First-principles data

At the r2SCAN level, Al1 Pt6 Rh1 in P4/mmm, no. 123 shows a density of states at the Fermi level with spin-orbit coupling of 1.08 per eV per atom and a SOC-corrected cohesive energy of 5.30 eV atom⁻¹.